Simulation summary

[LAK on r²SCAN geometries] low-density non-crystalline InGaZnO₄ (mass density 5.24 g/cm³), H atom (neighbours Zn at 1.55 Å (which has 2 O); nearest O at 2.74 and 2.77 Å) at an O vacancy holding one H (charge 0; as H on metal; the missing O was bonded to 1 In, 1 Ga and 1 Zn; nearest metals Zn at 2.1 Å, Ga at 2.2 Å, In at 2.3 Å, Zn at 2.8 Å and In at 3.0 Å) (remark: not checked against measurements; a learned potential made the glass; this form is never the stable one in HSE06): ¹H isotropic hyperfine coupling constant = 67.3 MHz, ¹H hyperfine coupling tensor principal component (smallest in magnitude) = 65.3 MHz, ¹H A-tensor principal value (middle by absolute value) = 65.9 MHz, largest-magnitude principal value of the ¹H hyperfine tensor = 70.6 MHz
[HSE06 on r²SCAN geometries] amorphous Ga-Zn mixed oxide with a molar Ga-to-Zn ratio of 5:1, H atom (neighbours Zn at 1.86 Å (which has 4 O), Ga at 1.94 Å (4 O), Ga at 2.19 Å (4 O); nearest O at 2.13 and 2.16 Å) with the most spin in its sphere at interstitial H (charge 0; as H on metal; nearest metals Zn at 1.9 Å, Ga at 1.9 Å, Ga at 2.2 Å, Ga at 2.9 Å and Zn at 2.9 Å) (remark: a learned potential made the glass; this form is never the stable one in HSE06): ¹H isotropic hyperfine coupling constant = 1108 MHz, ¹H hyperfine coupling tensor principal component (smallest in magnitude) = 1102 MHz, ¹H A-tensor principal value (middle by absolute value) = 1106 MHz, largest-magnitude principal value of the ¹H hyperfine tensor = 1115 MHz
[LAK on r²SCAN geometries] amorphous In-Zn mixed oxide with a molar In-to-Zn ratio of 1:2, H that isn't a hydroxyl's at an O vacancy holding one H (charge 0; with one electron trapped on metals) (remark: not checked against measurements; a learned potential made the glass; such forms are almost never the stable ones; most sites may ionize in a larger cell): A_iso(¹H) (avg. of 5 sites) = 13 MHz, minimum isotropic ¹H hyperfine coupling constant over 5 sites = 9 MHz, highest ¹H isotropic hyperfine coupling A_iso among 5 sites = 27 MHz, site-to-site variation in the isotropic ¹H hyperfine coupling (1σ, 5 sites) = 8.00 MHz
[HSE06 on r²SCAN geometries] amorphous In-Zn mixed oxide with a molar In-to-Zn ratio of 1:3, H atom (neighbours Zn at 1.68 Å (which has 4 O), Zn at 2.00 Å (5 O), Zn at 2.24 Å (4 O); nearest O at 2.14 and 2.21 Å) with the most spin in its sphere at interstitial H (charge 0; as H on metal; nearest metals Zn at 1.7 Å, Zn at 2.0 Å, Zn at 2.2 Å, Zn at 2.7 Å and Zn at 2.8 Å) (remark: a learned potential made the glass; the structure isn't a minimum in HSE06; this form is never the stable one in HSE06): ¹H isotropic hyperfine coupling constant = 905 MHz, ¹H hyperfine coupling tensor principal component (smallest in magnitude) = 901 MHz, ¹H A-tensor principal value (middle by absolute value) = 904 MHz, largest-magnitude principal value of the ¹H hyperfine tensor = 910 MHz
[LAK on r²SCAN geometries] amorphous In-Ga mixed oxide with a molar In-to-Ga ratio of 1:2, H atom (neighbours Ga at 1.94 Å (which has 4 O), Ga at 2.15 Å (4 O); nearest O at 2.29 and 2.37 Å; H at 0.910 Å) at an O vacancy holding two H (charge +1; as H2; the missing O was bonded to 4 Ga; nearest metals Ga at 1.9 Å, Ga at 2.2 Å, Ga at 2.3 Å, Ga at 2.3 Å and Ga at 3.3 Å) (remark: not checked against measurements; a learned potential made the glass; this form is never the stable one in HSE06): ¹H isotropic hyperfine coupling constant = 316 MHz, ¹H hyperfine coupling tensor principal component (smallest in magnitude) = 308 MHz, ¹H A-tensor principal value (middle by absolute value) = 310 MHz, largest-magnitude principal value of the ¹H hyperfine tensor = 329 MHz
[HSE06 on r²SCAN geometries] amorphous In-Ga-Zn-O (In:Ga:Zn = 1:2:1), H atom (neighbours Zn at 1.60 Å (which has 4 O); nearest O at 2.30 and 2.45 Å) at interstitial H (charge 0; as H on metal; nearest metals Zn at 1.6 Å, Ga at 2.6 Å, Zn at 3.2 Å, Ga at 3.4 Å and In at 3.4 Å) (remark: a learned potential made the glass; the structure isn't a minimum in HSE06; this form is never the stable one in HSE06): ¹H isotropic hyperfine coupling constant = 850 MHz, ¹H hyperfine coupling tensor principal component (smallest in magnitude) = 846 MHz, ¹H A-tensor principal value (middle by absolute value) = 851 MHz, largest-magnitude principal value of the ¹H hyperfine tensor = 853 MHz
[r²SCAN] amorphous In-Ga-Zn-O (In:Ga:Zn = 3:1:1), H atom (neighbours In at 1.72 Å (which has 4 O), In at 2.18 Å (4 O); nearest O at 2.11 and 2.61 Å) at an O vacancy holding one H (charge 0; as H on metal; the missing O was bonded to 3 In and 1 Ga; nearest metals Ga at 1.6 Å, In at 2.3 Å, In at 2.5 Å, In at 3.6 Å and Ga at 3.8 Å) (remark: not checked against measurements; a learned potential made the glass; it may ionize in a larger cell; this form is never the stable one in HSE06): ¹H isotropic hyperfine coupling constant = 92.4 MHz, ¹H hyperfine coupling tensor principal component (smallest in magnitude) = 90.4 MHz, ¹H A-tensor principal value (middle by absolute value) = 90.9 MHz, largest-magnitude principal value of the ¹H hyperfine tensor = 95.7 MHz
[HSE06 on r²SCAN geometries] amorphous In-Ga-Zn-O (In:Ga:Zn = 1:3:2), H atom (neighbours Zn at 1.75 Å (which has 4 O); nearest O at 2.31 and 2.40 Å) with the most spin in its sphere at interstitial H (charge 0; as H on metal; nearest metals Zn at 1.7 Å, Ga at 2.8 Å, Ga at 2.8 Å, Zn at 3.0 Å and Zn at 3.1 Å) (remark: a learned potential made the glass; the structure isn't a minimum in HSE06; this form is never the stable one in HSE06): ¹H isotropic hyperfine coupling constant = 1091 MHz, ¹H hyperfine coupling tensor principal component (smallest in magnitude) = 1089 MHz, ¹H A-tensor principal value (middle by absolute value) = 1090 MHz, largest-magnitude principal value of the ¹H hyperfine tensor = 1094 MHz
[HSE06 on r²SCAN geometries] amorphous In-Ga-Zn-O (In:Ga:Zn = 2:2:1), H atom (neighbours In at 2.27 Å (which has 4 O), In at 2.35 Å (6 O); nearest O at 2.10 and 2.27 Å) with the most spin in its sphere at interstitial H (charge 0; as H on metal; nearest metals In at 2.3 Å, Ga at 2.3 Å, In at 2.4 Å, Ga at 2.4 Å and Ga at 2.9 Å) (remark: a learned potential made the glass; this form is never the stable one in HSE06): ¹H isotropic hyperfine coupling constant = 1177 MHz, ¹H hyperfine coupling tensor principal component (smallest in magnitude) = 1172 MHz, ¹H A-tensor principal value (middle by absolute value) = 1176 MHz, largest-magnitude principal value of the ¹H hyperfine tensor = 1181 MHz
[HSE06 on r²SCAN geometries] amorphous In-Ga-Zn-O (In:Ga:Zn = 2:1:3), H that isn't a hydroxyl's at interstitial H (charge 0; with a neutral H atom or a hole on O) (remark: a learned potential made the glass; such forms are almost never the stable ones; most sites ionize in HSE06): A_iso(¹H) (avg. of 4 sites) = 732 MHz, minimum isotropic ¹H hyperfine coupling constant over 4 sites = 563 MHz, highest ¹H isotropic hyperfine coupling A_iso among 4 sites = 1000 MHz, site-to-site variation in the isotropic ¹H hyperfine coupling (1σ, 4 sites) = 210 MHz
[HSE06 on r²SCAN geometries] Ga₂O₃ with an amorphous structure, H atom (neighbours Ga at 1.54 Å (which has 3 O), Ga at 1.93 Å (4 O); nearest O at 2.38 and 2.50 Å) at an O vacancy holding one H (charge 0; as H on metal; the missing O was bonded to 3 Ga; nearest metals Ga at 1.4 Å, Ga at 1.8 Å, Ga at 2.6 Å, Ga at 3.4 Å and Ga at 3.5 Å) (remark: not checked against measurements; a learned potential made the glass; this form is never the stable one in HSE06): ¹H isotropic hyperfine coupling constant = 2.6 MHz, ¹H hyperfine coupling tensor principal component (smallest in magnitude) = 0.9 MHz, ¹H A-tensor principal value (middle by absolute value) = 1.3 MHz, largest-magnitude principal value of the ¹H hyperfine tensor = 5.6 MHz
[LAK on r²SCAN geometries] amorphous In-Ga-Zn-O (In:Ga:Zn = 1:3:6), H that isn't a hydroxyl's at an O vacancy holding one H (charge 0; with one electron trapped on metals) (remark: not checked against measurements; a learned potential made the glass; such forms are almost never the stable ones; some sites may ionize in a larger cell): isotropic ¹H hyperfine coupling (mean over the 3 sites where it's bonded to 1 In and 1 Zn) = 81 MHz
[LAK on r²SCAN geometries] amorphous In-Ga-Zn-O (In:Ga:Zn = 5:1:6), H atom (neighbours Zn at 1.71 Å (which has 4 O); nearest O at 2.17 and 2.43 Å) with the most spin in its sphere at an O vacancy holding two H (charge +1; as two H on metals; the missing O was bonded to 2 In and 1 Ga; nearest metals Ga at 1.7 Å, In at 2.1 Å, Zn at 3.1 Å, In at 3.3 Å and Zn at 3.3 Å) (remark: a learned potential made the glass; the structure isn't a minimum in HSE06; this form is never the stable one in HSE06): ¹H isotropic hyperfine coupling constant = 880 MHz, ¹H hyperfine coupling tensor principal component (smallest in magnitude) = 876 MHz, ¹H A-tensor principal value (middle by absolute value) = 881 MHz, largest-magnitude principal value of the ¹H hyperfine tensor = 883 MHz
[HSE06 on r²SCAN geometries] amorphous In-Ga mixed oxide with a molar In-to-Ga ratio of 1:1, H atom (neighbours Ga at 1.98 Å (which has 3 O); nearest O at 2.51 and 2.60 Å; H at 0.843 Å) at an O vacancy holding two H (charge +1; as H2; the missing O was bonded to 3 Ga; nearest metals Ga at 1.8 Å, Ga at 2.2 Å, Ga at 2.3 Å, Ga at 3.3 Å and In at 3.4 Å) (remark: not checked against measurements; a learned potential made the glass; it may ionize in a larger cell; this form is never the stable one in HSE06): ¹H isotropic hyperfine coupling constant = 51.9 MHz, ¹H hyperfine coupling tensor principal component (smallest in magnitude) = 34.2 MHz, ¹H A-tensor principal value (middle by absolute value) = 36.4 MHz, largest-magnitude principal value of the ¹H hyperfine tensor = 85.2 MHz
[HSE06 on r²SCAN geometries] amorphous In-Ga-Zn-O (In:Ga:Zn = 4:1:1), H atom (neighbours In at 2.20 Å (which has 6 O); nearest O at 2.30 and 2.39 Å) with the most spin in its sphere at interstitial H (charge 0; as H on metal; nearest metals In at 2.2 Å, In at 2.6 Å, Ga at 2.6 Å, In at 2.7 Å and In at 3.0 Å) (remark: a learned potential made the glass; the structure isn't a minimum in HSE06; this form is never the stable one in HSE06): ¹H isotropic hyperfine coupling constant = 1143 MHz, ¹H hyperfine coupling tensor principal component (smallest in magnitude) = 1142 MHz, ¹H A-tensor principal value (middle by absolute value) = 1143 MHz, largest-magnitude principal value of the ¹H hyperfine tensor = 1145 MHz
[LAK on r²SCAN geometries] amorphous Ga-Zn mixed oxide with a molar Ga-to-Zn ratio of 1:2, H that isn't a hydroxyl's at interstitial H (charge 0; with a neutral H atom or a hole on O) (remark: not checked against measurements; a learned potential made the glass; such forms are almost never the stable ones; some sites aren't minima in HSE06; some sites ionize in HSE06): A_iso(¹H) (avg. of 8 sites) = 683 MHz, minimum isotropic ¹H hyperfine coupling constant over 8 sites = 275 MHz, highest ¹H isotropic hyperfine coupling A_iso among 8 sites = 1007 MHz, site-to-site variation in the isotropic ¹H hyperfine coupling (1σ, 8 sites) = 234 MHz
[r²SCAN] amorphous In-Ga-Zn-O (In:Ga:Zn = 4:2:3), H atom (neighbours Zn at 1.78 Å (which has 4 O); nearest O at 2.09 and 2.16 Å) with the most spin in its sphere at interstitial H (charge 0; as H on metal; nearest metals Zn at 1.8 Å, Ga at 2.6 Å, Zn at 2.8 Å, In at 2.8 Å and In at 3.1 Å) (remark: a learned potential made the glass; the structure isn't a minimum in HSE06; this form is never the stable one in HSE06): ¹H isotropic hyperfine coupling constant = 996 MHz, ¹H hyperfine coupling tensor principal component (smallest in magnitude) = 992 MHz, ¹H A-tensor principal value (middle by absolute value) = 996 MHz, largest-magnitude principal value of the ¹H hyperfine tensor = 998 MHz
[LAK on r²SCAN geometries] amorphous In-Ga-Zn oxide (In:Ga:Zn = 2:1:2), H atom (neighbours Ga at 1.66 Å (which has 3 O), Zn at 1.68 Å (3 O); nearest O at 2.79 and 2.80 Å) at an O vacancy holding one H (charge 0; as H on metal; the missing O was bonded to 1 In, 1 Ga and 1 Zn; nearest metals Ga at 1.8 Å, Zn at 1.9 Å, In at 2.7 Å, Zn at 3.0 Å and Zn at 3.3 Å) (remark: not checked against measurements; a learned potential made the glass; it may ionize in a larger cell; this form is never the stable one in HSE06): ¹H isotropic hyperfine coupling constant = 27.1 MHz, ¹H hyperfine coupling tensor principal component (smallest in magnitude) = 23.4 MHz, ¹H A-tensor principal value (middle by absolute value) = 23.9 MHz, largest-magnitude principal value of the ¹H hyperfine tensor = 33.9 MHz
[r²SCAN] amorphous In-Ga-Zn-O (In:Ga:Zn = 2:3:1), H atom (neighbours Ga at 1.54 Å (which has 3 O); nearest O at 2.24 and 2.62 Å) at an O vacancy holding one H (charge 0; as H on metal; the missing O was bonded to 2 Ga and 1 Zn; nearest metals Zn at 2.1 Å, In at 2.1 Å, In at 2.5 Å, Ga at 3.2 Å and Ga at 3.6 Å) (remark: not checked against measurements; a learned potential made the glass; this form is never the stable one in HSE06): ¹H isotropic hyperfine coupling constant = 6.5 MHz, ¹H hyperfine coupling tensor principal component (smallest in magnitude) = 5.1 MHz, ¹H A-tensor principal value (middle by absolute value) = 5.4 MHz, largest-magnitude principal value of the ¹H hyperfine tensor = 9.1 MHz
[r²SCAN] amorphous In-Zn mixed oxide with a molar In-to-Zn ratio of 1:1, H atom (neighbours Zn at 1.70 Å (which has 5 O), In at 2.07 Å (4 O), In at 2.43 Å (5 O); nearest O at 2.40 and 2.41 Å) with the most spin in its sphere at interstitial H (charge 0; as H on metal; nearest metals Zn at 1.7 Å, In at 2.1 Å, In at 2.4 Å, In at 3.0 Å and In at 3.3 Å) (remark: a learned potential made the glass; the structure isn't a minimum in HSE06; this form is never the stable one in HSE06): ¹H isotropic hyperfine coupling constant = 616 MHz, ¹H hyperfine coupling tensor principal component (smallest in magnitude) = 613 MHz, ¹H A-tensor principal value (middle by absolute value) = 616 MHz, largest-magnitude principal value of the ¹H hyperfine tensor = 619 MHz
[r²SCAN] amorphous In-Ga oxide (In:Ga = 1:5), H atom (neighbours Ga at 2.07 Å (which has 5 O), Ga at 2.07 Å (4 O); nearest O at 2.23 and 2.26 Å) with the most spin in its sphere at interstitial H (charge 0; as H on metal; nearest metals Ga at 2.1 Å, Ga at 2.1 Å, Ga at 2.6 Å, Ga at 3.0 Å and Ga at 3.1 Å) (remark: a learned potential made the glass; this form is never the stable one in HSE06): ¹H isotropic hyperfine coupling constant = 1201 MHz, ¹H hyperfine coupling tensor principal component (smallest in magnitude) = 1195 MHz, ¹H A-tensor principal value (middle by absolute value) = 1202 MHz, largest-magnitude principal value of the ¹H hyperfine tensor = 1206 MHz
[LAK on r²SCAN geometries] amorphous In-Zn oxide (In:Zn = 5:1), H atom (neighbours Zn at 1.72 Å (which has 3 O), In at 2.10 Å (5 O); nearest O at 2.60 and 2.63 Å; H at 1.74 Å) with the most spin in its sphere at an O vacancy holding two H (charge +1; as two H on metals; the missing O was bonded to 4 In and 1 Zn; nearest metals Zn at 1.9 Å, In at 2.4 Å, In at 2.6 Å, In at 2.8 Å and In at 2.8 Å) (remark: a learned potential made the glass; the structure isn't a minimum in HSE06; this form is never the stable one in HSE06): ¹H isotropic hyperfine coupling constant = 612 MHz, ¹H hyperfine coupling tensor principal component (smallest in magnitude) = 610 MHz, ¹H A-tensor principal value (middle by absolute value) = 611 MHz, largest-magnitude principal value of the ¹H hyperfine tensor = 616 MHz
[r²SCAN] amorphous In-Ga-Zn-O (In:Ga:Zn = 3:2:1), H atom (neighbours Zn at 1.77 Å (which has 5 O), In at 2.19 Å (4 O); nearest O at 2.54 and 2.70 Å) at an O vacancy holding one H (charge 0; as H on metal; the missing O was bonded to 1 In, 2 Ga and 1 Zn; nearest metals In at 1.8 Å, Ga at 2.0 Å, Zn at 2.2 Å, Ga at 2.5 Å and Ga at 3.5 Å) (remark: not checked against measurements; a learned potential made the glass; it may ionize in a larger cell; this form is never the stable one in HSE06): ¹H isotropic hyperfine coupling constant = 302 MHz, ¹H hyperfine coupling tensor principal component (smallest in magnitude) = 298 MHz, ¹H A-tensor principal value (middle by absolute value) = 299 MHz, largest-magnitude principal value of the ¹H hyperfine tensor = 310 MHz
[r²SCAN] amorphous In-Ga-Zn-O (In:Ga:Zn = 1:1:2), H atom (neighbours Zn at 1.73 Å (which has 3 O), Zn at 1.96 Å (4 O); nearest O at 2.28 and 2.52 Å) at interstitial H (charge 0; as H on metal; nearest metals Zn at 1.7 Å, Zn at 2.0 Å, Ga at 2.6 Å, Ga at 3.3 Å and In at 3.3 Å) (remark: a learned potential made the glass; the structure isn't a minimum in HSE06; this form is never the stable one in HSE06): ¹H isotropic hyperfine coupling constant = 755 MHz, ¹H hyperfine coupling tensor principal component (smallest in magnitude) = 753 MHz, ¹H A-tensor principal value (middle by absolute value) = 754 MHz, largest-magnitude principal value of the ¹H hyperfine tensor = 757 MHz
[HSE06 on r²SCAN geometries] amorphous In-Ga-Zn-O (In:Ga:Zn = 3:1:2), H atom (neighbours Zn at 1.68 Å (which has 3 O), Zn at 1.79 Å (4 O); nearest O at 2.58 and 2.59 Å) at interstitial H (charge 0; as H on metal; nearest metals Zn at 1.7 Å, Zn at 1.8 Å, Zn at 3.0 Å, In at 3.6 Å and In at 3.7 Å) (remark: a learned potential made the glass; the structure isn't a minimum in HSE06; this form is never the stable one in HSE06): ¹H isotropic hyperfine coupling constant = 442 MHz, ¹H hyperfine coupling tensor principal component (smallest in magnitude) = 440 MHz, ¹H A-tensor principal value (middle by absolute value) = 442 MHz, largest-magnitude principal value of the ¹H hyperfine tensor = 445 MHz
[r²SCAN] amorphous In-Zn mixed oxide with a molar In-to-Zn ratio of 2:1, H atom (neighbours Zn at 1.70 Å (which has 4 O), Zn at 1.82 Å (4 O), In at 2.33 Å (4 O); nearest O at 2.59 and 2.76 Å) at an O vacancy holding one H (charge 0; as H on metal; the missing O was bonded to 2 In and 1 Zn; nearest metals In at 2.0 Å, In at 2.0 Å, Zn at 3.0 Å, Zn at 3.3 Å and In at 3.7 Å) (remark: not checked against measurements; a learned potential made the glass; it may ionize in a larger cell; this form is never the stable one in HSE06): ¹H isotropic hyperfine coupling constant = 48.7 MHz, ¹H hyperfine coupling tensor principal component (smallest in magnitude) = 46.0 MHz, ¹H A-tensor principal value (middle by absolute value) = 46.9 MHz, largest-magnitude principal value of the ¹H hyperfine tensor = 53.3 MHz
[r²SCAN] amorphous Ga-Zn oxide (Ga:Zn = 1:5), H atom (neighbours Zn at 1.59 Å (which has 3 O), Zn at 1.72 Å (3 O); nearest O at 2.45 and 2.66 Å) at interstitial H (charge 0; as H on metal; nearest metals Zn at 1.6 Å, Zn at 1.7 Å, Zn at 2.6 Å, Zn at 2.7 Å and Ga at 3.3 Å) (remark: a learned potential made the glass; the structure isn't a minimum in HSE06; this form is never the stable one in HSE06): ¹H isotropic hyperfine coupling constant = 322 MHz, ¹H hyperfine coupling tensor principal component (smallest in magnitude) = 320 MHz, ¹H A-tensor principal value (middle by absolute value) = 321 MHz, largest-magnitude principal value of the ¹H hyperfine tensor = 324 MHz
[r²SCAN] amorphous In-Ga mixed oxide with a molar In-to-Ga ratio of 2:1, H atom (neighbours Ga at 1.83 Å (which has 4 O), In at 2.03 Å (4 O), In at 2.43 Å (5 O); nearest O at 2.47 and 2.56 Å) at an O vacancy holding one H (charge 0; as H on metal; the missing O was bonded to 2 In and 1 Ga; nearest metals Ga at 1.9 Å, In at 2.2 Å, In at 2.3 Å, In at 3.4 Å and In at 3.5 Å) (remark: not checked against measurements; a learned potential made the glass; this form is never the stable one in HSE06): ¹H isotropic hyperfine coupling constant = 25.4 MHz, ¹H hyperfine coupling tensor principal component (smallest in magnitude) = 22.8 MHz, ¹H A-tensor principal value (middle by absolute value) = 23.5 MHz, largest-magnitude principal value of the ¹H hyperfine tensor = 30.0 MHz
[r²SCAN] amorphous In-Ga-Zn-O (In:Ga:Zn = 2:1:1), H atom (neighbours In at 1.81 Å (which has 5 O), In at 2.11 Å (4 O); nearest O at 2.63 and 2.69 Å) at an O vacancy holding one H (charge 0; as H on metal; the missing O was bonded to 3 In and 1 Ga; nearest metals In at 1.8 Å, In at 2.4 Å, Ga at 2.5 Å, In at 3.5 Å and In at 3.6 Å) (remark: not checked against measurements; a learned potential made the glass; this form is never the stable one in HSE06): ¹H isotropic hyperfine coupling constant = 17.5 MHz, ¹H hyperfine coupling tensor principal component (smallest in magnitude) = 16.4 MHz, ¹H A-tensor principal value (middle by absolute value) = 16.9 MHz, largest-magnitude principal value of the ¹H hyperfine tensor = 19.4 MHz
[r²SCAN] amorphous Ga-Zn mixed oxide with a molar Ga-to-Zn ratio of 1:1, H that isn't a hydroxyl's at interstitial H (charge 0; with a neutral H atom or a hole on O) (remark: a learned potential made the glass; such forms are almost never the stable ones; some sites aren't minima in HSE06; some sites ionize in HSE06): A_iso(¹H) (avg. of 8 sites) = 805 MHz, minimum isotropic ¹H hyperfine coupling constant over 8 sites = 694 MHz, highest ¹H isotropic hyperfine coupling A_iso among 8 sites = 1079 MHz, site-to-site variation in the isotropic ¹H hyperfine coupling (1σ, 8 sites) = 131 MHz
[r²SCAN] amorphous Ga-Zn mixed oxide with a molar Ga-to-Zn ratio of 2:1, H atom (neighbours Ga at 1.56 Å (which has 3 O), Zn at 1.95 Å (4 O); nearest O at 2.40 and 2.62 Å) at an O vacancy holding one H (charge 0; as H on metal; the missing O was bonded to 2 Ga and 1 Zn; nearest metals Zn at 1.6 Å, Ga at 1.9 Å, Ga at 2.2 Å, Zn at 3.3 Å and Zn at 3.6 Å) (remark: not checked against measurements; a learned potential made the glass; this form is never the stable one in HSE06): ¹H isotropic hyperfine coupling constant = 7.5 MHz, ¹H hyperfine coupling tensor principal component (smallest in magnitude) = 5.9 MHz, ¹H A-tensor principal value (middle by absolute value) = 6.7 MHz, largest-magnitude principal value of the ¹H hyperfine tensor = 9.9 MHz